Simulation summary

Crystal; Case; Method; Remark; Energy as two hydroxyls less that as the whole molecule [eV]
additional H2O unit in noncrystalline InGaZnO₄ (present as the molecule or as two hydroxyl species); at a site beside a void where it rests at charge 0 as two hydroxyls, with O bonded to Zn at 2.09 Å, In at 2.16 Å, In at 2.56 Å, and O bonded to In at 2.16 Å, In at 2.18 Å; r2SCAN; "a learned potential made the glass; not checked against measurements, and a related check on crystals missed; one site in one model"; -0.25
one added water molecule (whole or as two hydroxyls) in amorphous In-Ga-Zn oxide (In:Ga:Zn = 3:1:1); at a site beside a void where it rests at charge 0 as two hydroxyls, with O bonded to In at 2.20 Å, In at 2.21 Å, In at 2.42 Å, and O bonded to Ga at 1.88 Å, In at 2.16 Å; HSE06; "a learned potential made the glass; not checked against measurements, and a related check on crystals missed; one site in one model"; -0.94